At the r²SCAN with HSE06 band edges level, an O(N) center in chalcopyrite-type CuPN2 (in equilibrium with the phases into which the crystal would decompose) shows a defect formation energy at the valence band maximum (q = +1) of 0.37 eV. According to r²SCAN with HSE06 band edges, Zr on Po's site in PoO2 (Fm-3m) (in the growth that favours it most) (remark: further charges may be stable) has a defect formation energy at the valence band maximum (q = +3) of -1.71 eV, a defect formation energy at the valence band maximum (q = +2) of -1.10 eV and a defect formation energy at the valence band maximum (q = +1) of -0.19 eV.